the gas-phase reaction MoI → Mo + I by ωB97M-V//PBE0-D3(BJ) → bond strength as the dissociation enthalpy at T = 298 K 246.9 kJ mol⁻¹, reaction free energy at 298 K and 1 bar 222 kJ mol⁻¹, reaction free energy at 500 K and 1 bar 204 kJ mol⁻¹, reaction free energy at 700 K and 1 bar 187 kJ mol⁻¹
gas-phase reaction Zn(hfac)2 → Zn(hfac) + hfac, hfac: hexafluoroacetylacetonato by ωB97M(2)//PBE0-D3(BJ) (remark: not checked against measurements) → bond strength as the dissociation enthalpy at T = 298 K 440.2 kJ mol⁻¹